Calculated properties

* monoclinic Ni2FeSe4 in C2/m, #12, (1 0 0) surface plane, top layer Ni, then Se: r²SCAN direction-averaged surface stress (tensile positive) -0.4 N/m
* tetragonal Zr8Sn in I4/mmm, #139, (1 1 0) surface plane, top layer Zr2Sn, then 3 Zr: r²SCAN vacuum work function 3.71 eV
* green phase BaY2CuO5, (0 0 1) surface plane, top layer Ba, then O: r²SCAN position of filled surface states above the valence band edge 0.17 eV, direction-averaged surface stress (tensile positive) 0.4 N/m
* Pb0.636Sn0.364S in Fm-3m, #225, random substitutional alloy: r2SCAN+rVV10 energy of mixing 2.4 meV/atom, Ω (regular solution model) 0.020 eV per shared site, mass density 6.67 g/cm^3, unit-cell volume increase over the Vegard value 1.4 %
* chalcopyrite MgSiAs2 in I-42d, #122, As-on-Si antisite: r2SCAN with HSE06 band edges (+1/0) CTL above the VBM 1.19 eV, (+1/0) CTL below the CBM 0.62 eV, (0/-1) CTL above the VBM 1.62 eV, (0/-1) CTL below the CBM 0.19 eV
* CaAlF5 in P21/c, (001) surface, ending in F over F and Al, from the bulk band edges: HSE VBM depth below vacuum 10.18 eV
* triclinic Ag2CdZn3Ga2S8 in P1, #1, Ga-site vacancy, site 1a at 0.49 0.34 1.0: r2SCAN with HSE06 band edges unpaired electron number in the q = +2 state 1, unpaired electron number in the q = +1 state 0.00, unpaired electron number in the q = 0 state 1, unpaired electron number in the q = -1 state 0.00, unpaired electron number in the q = -2 state 1, unpaired electron number in the q = -3 state 0.00
* barytocalcite BaCa(CO3)2, Ca-site vacancy: r2SCAN with HSE06 band edges (remark: further charges may be stable) (-1/-2) CTL above the VBM 2.10 eV, (-1/-2) CTL below the CBM 4.63 eV
* orthorhombic Bi2Se3 in Pnma, (201) surface, ending in Se over Bi: r2SCAN+rVV10 surface energy σ 0.34 J m⁻²
* berlinite (AlPO4) in P3121, #152, Al-site Be, in the growth that favours it most: r2SCAN with HSE06 band edges (remark: further charges may be stable) energy of formation for net charge 0 with the electron chemical potential at the VBM 1.25 eV, energy of formation for net charge -1 with the electron chemical potential at the VBM 3.84 eV
* tetragonal SrAuZn3 in I4mm, #107, (0 0 1) surface plane, top layer Zn, then 2 Zn: r²SCAN vacuum work function 4.15 eV
* triclinic Ca4HfN4 in P-1, #2, (2 -2 1) surface plane, top layer CaN (out of Ca4HfN4), then Ca3HfN3 (out of Ca4HfN4) and Ca4HfN4, from the bulk band edges: r²SCAN VBM depth below vacuum 3.05 eV